Relaxed structures from a DFT study of Y on Ga's site at the perfect basal screw dislocation in GaN (P63mc)

They can include metastable forms and reference structures, such as a clean host or a free molecule. Learned potentials proposed many of the starting structures, and made any amorphous part.

The defect in the dipole's cell (Ga287N288Y, charge -2), relaxed in r2SCAN:
576
Lattice="16.6421 -15.5336 1.5917 16.5744 15.5336 -1.592 0 0 12.7345" pbc="T T T"
N 23.267 7.444 -0.677
Ga 10.363 8.087 -0.63
N 12.206 7.451 -0.477
Ga 21.431 8.092 -0.513
N 21.436 10.044 -0.491
Ga 12.218 10.652 -0.487
N 21.425 4.873 -0.409
Ga 12.218 5.5 -0.42
N 17.739 7.456 -0.407
Ga 15.899 8.089 -0.399
N 15.903 10.038 -0.4
Ga 17.741 10.679 -0.394
Ga 21.399 2.921 -0.263
N 15.905 4.863 -0.317
Ga 17.74 5.506 -0.328
N 17.739 12.628 -0.317
Ga 15.901 13.264 -0.291
N 12.206 2.263 -0.188
Ga 15.891 2.914 -0.153
N 17.723 2.273 -0.147
N 15.915 -0.32 0.123
N 21.375 -0.336 0.134
Ga 17.74 0.325 0.086
Ga 12.238 0.318 0.176
Ga 23.187 0.311 0.189
N 3.862 2.275 0.213
Ga 29.739 2.903 0.234
N 17.76 -2.908 0.303
Ga 15.922 -2.269 0.288
N 12.244 -2.918 0.387
Ga 21.437 -2.283 0.374
N 10.43 -0.324 0.376
Ga 10.411 -2.266 0.534
N 25.993 2.198 0.481
Ga 23.294 -4.881 0.619
N 23.263 -2.944 0.554
Ga 7.612 2.902 0.56
N 7.614 4.854 0.609
N 10.404 -5.498 0.66
Ga 26.041 5.502 0.652
N 27.008 -5.49 0.937
Ga 6.7 -4.846 0.943
N 9.43 7.445 0.946
Ga 24.199 8.092 0.892
N 6.691 -2.893 0.967
Ga 27.034 -2.317 1.014
Ga 24.202 2.896 1.031
N 24.214 4.851 0.99
Ga 9.443 5.49 0.961
N 27.097 -0.419 1.064
N 20.501 7.459 1.094
Ga 13.138 8.08 1.123
N 13.145 10.025 1.112
Ga 20.506 10.68 1.117
N 28.871 -2.945 1.21
Ga 4.857 -2.269 1.179
N 9.395 2.248 1.242
N 13.148 4.861 1.196
Ga 20.501 5.51 1.184
N 14.978 7.449 1.192
Ga 18.662 8.094 1.178
N 18.665 10.044 1.189
Ga 14.979 10.673 1.194
Ga 6.648 0.352 1.317
N 18.664 4.87 1.27
Ga 14.983 5.5 1.262
N 14.983 12.622 1.285
Ga 18.663 13.267 1.283
N 4.841 -0.32 1.397
Ga 28.851 0.297 1.407
N 20.472 2.271 1.376
Ga 13.134 2.913 1.394
Ga 18.646 2.92 1.423
N 32.547 -0.321 1.47
Ga 1.156 0.328 1.491
N 14.969 2.271 1.454
N 15.002 -13.265 1.747
N 18.653 -0.321 1.705
Ga 14.994 0.322 1.701
Ga 20.469 0.329 1.692
Ga 18.682 -12.614 1.762
N 24.035 -0.387 1.846
N 13.172 -0.323 1.783
N 28.796 2.254 1.823
Ga 4.798 2.925 1.843
N 18.697 -10.663 1.919
Ga 15.014 -10.034 1.935
N 15.005 -2.91 1.898
Ga 18.679 -2.271 1.886
N 13.179 -10.679 2.014
Ga 20.534 -10.025 2
N 15.007 -8.083 1.998
Ga 18.692 -7.442 2.006
N 18.69 -5.493 1.989
Ga 15.006 -4.859 1.991
N 20.515 -2.912 1.977
Ga 13.167 -2.271 1.952
Ga 9.444 0.32 1.959
N 6.592 2.243 2.025
Ga 26.996 2.983 2.028
N 20.53 -8.078 2.089
Ga 13.167 -7.445 2.069
N 13.17 -5.497 2.077
Ga 20.531 -4.863 2.051
N 9.461 -8.082 2.249
N 24.239 -5.488 2.248
N 9.463 -2.906 2.167
Ga 24.171 -2.292 2.154
N 27.001 4.904 2.206
Ga 6.664 5.489 2.189
Ga 24.236 -7.447 2.291
Ga 9.471 -4.855 2.265
N 7.633 -5.489 2.513
Ga 26.072 -4.828 2.513
Ga 7.641 -2.254 2.548
N 23.267 7.453 2.504
Ga 10.364 8.089 2.548
N 26.049 -2.849 2.604
N 10.389 4.852 2.593
Ga 23.27 5.5 2.592
N 12.205 7.451 2.707
Ga 21.431 8.095 2.671
N 21.435 10.046 2.692
Ga 12.218 10.661 2.696
N 3.924 -2.902 2.771
Ga 29.785 -2.275 2.827
N 7.688 -0.312 2.757
Y 25.941 0.337 2.842
N 23.226 2.252 2.768
Ga 10.376 2.907 2.83
N 21.429 4.875 2.775
Ga 12.218 5.5 2.764
N 17.74 7.456 2.776
Ga 15.9 8.089 2.784
N 15.904 10.038 2.784
Ga 17.742 10.68 2.79
Ga 21.407 2.928 2.927
N 15.906 4.864 2.866
Ga 17.742 5.507 2.856
N 17.74 12.629 2.867
Ga 15.902 13.266 2.894
N 29.79 -0.324 3.003
Ga 3.907 0.34 3.036
N 12.205 2.263 2.996
N 17.725 2.274 3.038
Ga 15.892 2.914 3.031
N 2.083 -0.317 3.056
Ga 31.615 0.321 3.077
N 17.76 -13.26 3.333
N 15.919 -0.318 3.311
Ga 17.745 0.327 3.28
Ga 23.122 0.348 3.344
Ga 15.928 -12.619 3.35
N 21.357 -0.333 3.352
Ga 12.237 0.318 3.36
N 3.862 2.275 3.395
Ga 29.747 2.914 3.417
N 15.938 -10.669 3.514
Ga 17.774 -10.027 3.516
N 17.761 -2.905 3.491
Ga 15.923 -2.267 3.474
N 21.463 -10.657 3.593
Ga 12.263 -10.015 3.626
N 17.769 -8.077 3.592
Ga 15.93 -7.443 3.589
N 15.93 -5.493 3.585
Ga 17.768 -4.856 3.573
N 12.244 -2.917 3.571
Ga 21.434 -2.283 3.573
N 10.429 -0.324 3.559
N 12.244 -8.07 3.673
Ga 21.462 -7.446 3.693
N 21.46 -5.494 3.663
Ga 12.242 -4.864 3.675
Ga 10.411 -2.267 3.717
N 26.033 2.446 3.681
Ga 7.611 2.902 3.743
Ga 10.397 -7.448 3.829
N 10.403 -5.496 3.844
Ga 23.298 -4.854 3.819
N 23.274 -2.901 3.776
N 7.613 4.854 3.791
N 23.3 -8.089 3.861
Ga 26.048 5.496 3.854
N 27.013 -5.488 4.11
Ga 6.7 -4.845 4.127
Ga 9.443 5.491 4.143
N 9.431 7.446 4.126
Ga 24.201 8.09 4.078
N 6.691 -2.892 4.151
N 24.204 4.892 4.182
Ga 27.06 -2.267 4.284
Ga 24.221 2.943 4.255
N 20.502 7.461 4.278
Ga 13.136 8.084 4.307
N 13.143 10.03 4.295
Ga 20.506 10.682 4.3
N 28.879 -2.932 4.397
Ga 4.856 -2.269 4.363
N 9.394 2.248 4.425
N 13.148 4.86 4.378
Ga 14.982 5.501 4.445
Ga 20.503 5.512 4.37
N 14.978 7.451 4.375
Ga 18.663 8.094 4.361
N 18.666 10.044 4.372
Ga 14.98 10.673 4.378
Ga 6.647 0.352 4.5
N 18.665 4.872 4.454
N 14.988 12.62 4.471
Ga 18.663 13.268 4.467
N 27.17 -0.357 4.58
N 4.84 -0.319 4.58
N 14.968 2.271 4.638
N 20.475 2.278 4.561
Ga 13.134 2.912 4.577
Ga 18.648 2.923 4.608
N 32.547 -0.318 4.652
Ga 1.157 0.329 4.673
Ga 28.918 0.327 4.662
N 15.006 -13.263 4.929
Ga 18.683 -12.612 4.944
N 18.665 -0.317 4.901
Ga 14.994 0.323 4.886
Ga 20.482 0.343 4.913
N 13.172 -0.323 4.967
N 28.837 2.279 5.015
Ga 4.797 2.925 5.026
N 18.698 -10.662 5.101
Ga 15.016 -10.03 5.119
N 15.005 -2.908 5.082
Ga 13.166 -2.271 5.136
Ga 18.681 -2.267 5.076
N 24.349 -0.295 5.069
Ga 9.444 0.32 5.142
N 13.18 -10.668 5.194
Ga 20.535 -10.022 5.183
N 15.009 -8.079 5.183
Ga 18.693 -7.44 5.189
N 18.692 -5.491 5.174
Ga 15.007 -4.856 5.175
Ga 20.532 -4.858 5.24
N 20.516 -2.906 5.171
N 6.591 2.243 5.208
Ga 27.016 2.973 5.229
N 20.532 -8.073 5.272
Ga 13.171 -7.438 5.256
N 13.171 -5.492 5.263
N 9.464 -8.081 5.437
N 24.24 -5.496 5.43
Ga 9.471 -4.855 5.449
N 9.463 -2.906 5.351
Ga 24.257 -2.251 5.358
N 27.009 4.908 5.422
Ga 6.664 5.487 5.372
Ga 24.234 -7.45 5.474
N 7.633 -5.489 5.697
Ga 26.078 -4.86 5.695
Ga 7.64 -2.254 5.731
N 23.267 7.459 5.695
Ga 10.366 8.08 5.734
N 26.067 -2.915 5.795
N 10.389 4.852 5.776
Ga 23.269 5.509 5.784
N 7.687 -0.312 5.941
N 23.217 2.258 5.935
Ga 12.219 5.498 5.947
N 12.208 7.448 5.89
Ga 21.43 8.097 5.856
N 21.434 10.048 5.876
Ga 12.213 10.666 5.878
N 3.924 -2.901 5.954
Ga 29.796 -2.269 6.02
Ga 10.376 2.907 6.013
N 15.905 4.865 6.05
N 21.43 4.879 5.962
Ga 17.741 5.508 6.04
N 17.74 7.457 5.96
Ga 15.9 8.089 5.968
N 15.904 10.038 5.968
Ga 17.742 10.679 5.974
Ga 26.124 0.342 6.064
Ga 21.412 2.928 6.114
N 17.743 12.628 6.052
Ga 15.906 13.265 6.08
N 2.083 -0.316 6.24
N 29.842 -0.325 6.227
Ga 3.907 0.339 6.22
N 12.204 2.263 6.179
N 17.723 2.275 6.22
Ga 15.891 2.916 6.214
Ga 31.646 0.326 6.279
N 17.762 -13.259 6.515
Ga 15.932 -12.617 6.533
N 15.92 -0.318 6.496
N 21.467 -0.316 6.521
Ga 12.236 0.318 6.543
Ga 17.746 0.329 6.467
Ga 23.287 0.353 6.541
N 3.862 2.275 6.579
Ga 29.764 2.919 6.607
N 15.94 -10.667 6.697
Ga 17.775 -10.026 6.699
N 17.76 -2.905 6.675
Ga 15.923 -2.267 6.658
N 10.428 -0.324 6.743
N 21.463 -10.658 6.775
Ga 12.265 -10.014 6.817
N 17.771 -8.076 6.776
Ga 15.931 -7.442 6.773
N 15.931 -5.492 6.769
N 21.469 -5.49 6.845
Ga 17.769 -4.855 6.757
N 12.243 -2.917 6.755
Ga 21.464 -2.269 6.751
N 26.019 2.257 6.791
N 12.247 -8.068 6.857
Ga 21.465 -7.444 6.876
Ga 12.242 -4.863 6.861
N 23.301 -2.886 6.947
Ga 10.41 -2.267 6.901
Ga 7.61 2.9 6.926
N 23.301 -8.092 7.044
Ga 10.399 -7.446 7.014
N 10.404 -5.495 7.029
Ga 23.308 -4.845 6.996
N 7.613 4.851 6.974
Ga 26.051 5.509 7.04
N 27.016 -5.503 7.296
Ga 6.7 -4.845 7.311
N 6.691 -2.892 7.335
Ga 9.443 5.487 7.327
N 9.43 7.44 7.31
Ga 24.2 8.096 7.265
Ga 27.029 -2.267 7.427
Ga 24.223 2.905 7.419
N 24.221 4.861 7.361
Ga 4.857 -2.269 7.547
N 20.501 7.462 7.462
Ga 13.136 8.084 7.489
Ga 18.662 8.095 7.546
N 13.141 10.032 7.475
Ga 20.506 10.681 7.485
N 28.861 -2.921 7.576
N 27.068 -0.329 7.636
N 9.394 2.248 7.609
N 13.148 4.859 7.562
N 18.664 4.871 7.637
Ga 14.982 5.502 7.628
Ga 20.501 5.513 7.553
N 14.977 7.452 7.559
N 18.666 10.044 7.557
Ga 14.979 10.672 7.561
Ga 6.648 0.352 7.684
N 20.472 2.273 7.737
N 14.981 12.621 7.653
Ga 18.665 13.267 7.652
N 4.84 -0.319 7.763
Ga 28.875 0.317 7.816
N 14.967 2.271 7.82
Ga 13.133 2.912 7.76
Ga 18.648 2.92 7.789
N 32.561 -0.321 7.851
Ga 1.165 0.329 7.863
N 15.022 -13.26 8.119
Ga 18.683 -12.613 8.129
N 13.17 -0.323 8.15
N 18.689 -0.316 8.072
Ga 14.991 0.323 8.068
Ga 20.521 0.335 8.072
N 28.823 2.264 8.186
Ga 4.797 2.924 8.21
N 18.697 -10.662 8.285
Ga 15.022 -10.029 8.306
N 15.003 -2.91 8.265
N 20.527 -2.904 8.342
Ga 13.165 -2.271 8.32
Ga 18.69 -2.267 8.254
N 24.305 -0.312 8.322
Ga 9.444 0.32 8.326
N 13.189 -10.667 8.384
Ga 20.535 -10.024 8.365
N 15.011 -8.079 8.367
Ga 13.17 -7.443 8.443
Ga 18.694 -7.441 8.373
N 13.17 -5.496 8.449
N 18.695 -5.491 8.356
Ga 15.006 -4.858 8.359
Ga 20.536 -4.856 8.419
N 6.592 2.243 8.392
Ga 26.993 2.908 8.381
N 20.533 -8.075 8.453
N 9.463 -2.906 8.536
N 9.462 -8.075 8.625
N 24.241 -5.498 8.61
Ga 9.472 -4.854 8.634
Ga 24.249 -2.257 8.556
N 26.997 4.853 8.587
Ga 6.663 5.483 8.555
Ga 24.234 -7.453 8.655
N 7.633 -5.485 8.883
Ga 26.079 -4.863 8.872
Ga 7.64 -2.255 8.916
N 23.268 7.447 8.876
Ga 10.366 8.076 8.916
N 26.067 -2.916 8.963
N 10.389 4.851 8.96
Ga 23.271 5.492 8.961
Ga 21.432 8.093 9.04
N 3.926 -2.902 9.139
N 7.688 -0.312 9.125
N 23.201 2.245 9.114
N 21.428 4.876 9.143
Ga 12.22 5.497 9.13
N 12.209 7.446 9.072
N 17.739 7.457 9.143
N 21.436 10.045 9.06
Ga 12.212 10.661 9.062
Ga 29.785 -2.275 9.199
Ga 26.053 0.314 9.191
Ga 10.376 2.906 9.197
N 15.904 4.864 9.233
Ga 17.74 5.507 9.222
Ga 15.899 8.089 9.151
N 15.903 10.038 9.151
Ga 17.741 10.679 9.157
N 17.741 12.628 9.234
Ga 21.403 2.924 9.292
Ga 15.903 13.264 9.261
N 2.09 -0.318 9.427
N 29.804 -0.329 9.387
Ga 3.911 0.339 9.406
N 12.205 2.263 9.363
N 17.721 2.273 9.4
Ga 15.89 2.915 9.396
Ga 31.623 0.32 9.454
Ga 17.748 0.326 9.635
N 17.766 -13.259 9.703
Ga 15.936 -12.618 9.724
N 15.92 -0.319 9.672
N 21.44 -0.325 9.711
Ga 12.236 0.318 9.727
Ga 15.924 -2.269 9.838
Ga 23.25 0.344 9.763
N 3.864 2.275 9.765
Ga 29.745 2.906 9.788
N 15.941 -10.668 9.885
Ga 17.776 -10.027 9.884
Ga 17.768 -4.857 9.938
N 12.243 -2.918 9.939
N 17.761 -2.907 9.851
Ga 21.456 -2.277 9.935
N 10.428 -0.324 9.927
N 21.462 -10.659 9.958
Ga 12.254 -10.035 9.998
N 12.24 -8.084 10.041
N 17.771 -8.077 9.959
Ga 15.931 -7.444 9.958
N 15.931 -5.494 9.952
N 21.464 -5.498 10.027
Ga 12.242 -4.864 10.046
N 25.997 2.237 9.967
Ga 21.464 -7.449 10.058
N 23.289 -2.905 10.129
Ga 10.411 -2.267 10.085
Ga 7.611 2.901 10.111
N 23.3 -8.097 10.225
Ga 10.399 -7.448 10.201
N 10.404 -5.497 10.214
Ga 23.304 -4.858 10.178
N 7.613 4.854 10.16
Ga 26.049 5.48 10.214
Ga 24.202 8.085 10.446
N 27.015 -5.508 10.477
Ga 6.701 -4.845 10.496
N 6.691 -2.893 10.52
N 24.214 4.85 10.543
Ga 9.445 5.488 10.513
N 9.433 7.442 10.497
Ga 27.021 -2.285 10.595
Ga 24.206 2.895 10.592
N 20.5 7.46 10.645
Ga 4.857 -2.269 10.731
N 27.046 -0.345 10.739
N 13.147 4.86 10.747
Ga 20.5 5.511 10.735
N 14.977 7.45 10.743
Ga 13.136 8.08 10.672
Ga 18.662 8.093 10.729
N 13.142 10.026 10.658
N 18.665 10.043 10.74
Ga 14.978 10.671 10.744
Ga 20.506 10.68 10.668
N 28.857 -2.927 10.76
N 9.395 2.248 10.793
N 18.662 4.871 10.82
Ga 14.982 5.5 10.812
N 14.983 12.619 10.835
Ga 18.663 13.267 10.835
N 4.842 -0.32 10.949
Ga 6.649 0.352 10.868
N 20.463 2.272 10.918
Ga 13.134 2.912 10.945
N 32.554 -0.322 11.023
Ga 1.16 0.327 11.042
Ga 28.851 0.302 10.987
N 14.968 2.27 11.004
Ga 18.642 2.92 10.971
N 18.66 -0.321 11.249
Ga 14.994 0.321 11.248
Ga 20.481 0.332 11.244
N 15.007 -13.265 11.3
Ga 18.685 -12.613 11.315
N 13.172 -0.323 11.332
N 15.004 -2.911 11.447
Ga 18.681 -2.271 11.434
N 28.805 2.249 11.371
Ga 4.798 2.925 11.395
N 18.698 -10.663 11.47
Ga 15.014 -10.034 11.489
Ga 20.535 -10.026 11.549
N 18.69 -5.495 11.539
Ga 15.006 -4.86 11.542
N 20.513 -2.916 11.519
Ga 13.167 -2.271 11.502
N 24.28 -0.331 11.502
Ga 9.445 0.321 11.51
N 13.18 -10.679 11.567
N 15.007 -8.083 11.55
N 20.531 -8.079 11.636
Ga 13.166 -7.451 11.626
Ga 18.693 -7.444 11.556
N 13.17 -5.502 11.631
Ga 20.531 -4.865 11.6
N 6.593 2.243 11.577
Ga 26.971 2.876 11.575
N 9.463 -2.906 11.719
Ga 24.234 -2.279 11.734
Ga 6.665 5.486 11.742
N 9.464 -8.097 11.806
Ga 24.234 -7.464 11.837
N 24.237 -5.515 11.79
Ga 9.471 -4.854 11.817
N 26.985 4.829 11.772
N 7.634 -5.493 12.065
Ga 26.072 -4.877 12.051
N 26.054 -2.935 12.13
Ga 7.641 -2.253 12.1
N 10.389 4.851 12.145
Ga 23.268 5.49 12.143
N 3.924 -2.903 12.322
N 7.689 -0.312 12.309
Ga 26.043 0.257 12.322
N 23.193 2.232 12.296
Ga 29.786 -2.28 12.381
Ga 10.377 2.907 12.382
N 29.814 -0.332 12.549
N 2.084 -0.317 12.609
Ga 3.908 0.339 12.589
Ga 31.625 0.32 12.629
N 17.761 -13.26 12.885
Ga 15.929 -12.62 12.904
N 15.939 -10.671 13.066
N 21.463 -10.658 13.144
Ga 17.774 -10.028 13.067
N 17.769 -8.078 13.143
Ga 15.929 -7.445 13.14
N 15.929 -5.495 13.136
Ga 17.767 -4.858 13.122
Ga 12.245 -10.045 13.181
N 12.236 -8.092 13.225
Ga 21.46 -7.455 13.243
N 21.454 -5.507 13.211
Ga 12.242 -4.864 13.226
N 23.3 -8.092 13.414
Ga 10.397 -7.448 13.378
